PBEsol on HSE06 geometries gives substitutional Pd in diamond cubic Si (charge +1, spin 1/2, about C3v symmetry, nucleus: Si with 4 Si at 2.35 to 2.36 Å, 5.85 Å from the atom with the most spin, mean of 3 alike) a N↑ − N↓ in the atom's Voronoi cell of 0.013 electrons.
DD-PBE0 on HSE06 geometries predicts that a C interstitial in baddeleyite-type HfO2 (charge -1, spin 1/2, about C1 symmetry, nucleus: Hf with 7 O at 2.05 to 2.24 Å, 4.79 Å from the atom with the most spin) (remark: this charge is never the stable one) has a N↑ − N↓ in the atom's Voronoi cell of 0.004 electrons.
r²SCAN on HSE06 geometries gives a missing C atom next to a missing Si atom in 4H-SiC (4H polytype, charge -1, spin 1/2, on the quasi-cubic site of C and the quasi-cubic site of Si, about Cs symmetry, nucleus: C with 3 Si at 1.82 to 1.84 Å, with the most spin) a N↑ − N↓ in the atom's Voronoi cell of 0.607 electrons.
PBEsol on HSE06 geometries gives interstitial Fe in α-quartz SiO2 (P3221) (charge +1, spin 3/2, about C2 symmetry, nucleus: Si with 4 O at 1.60 to 1.65 Å, 3.25 Å from the atom with the most spin, mean of 2 alike) a N↑ − N↓ in the atom's Voronoi cell of 0.001 electrons.
HSE predicts that a Ta interstitial in beta-Si3N4 (charge -2, spin 1/2, about C1 symmetry, nucleus: Si with 4 N at 1.83 to 1.93 Å, 2.85 Å from the atom with the most spin) (remark: a lower, rearranged state exists) has a N↑ − N↓ in the atom's Voronoi cell of 0.010 electrons, a s contribution to the site's PAW-sphere spin magnetisation of -0.004 electrons, a p-orbital spin population in the atom's PAW sphere of -0.002 electrons and a d-projected spin magnetization within the atom's PAW sphere of 0.001 electrons.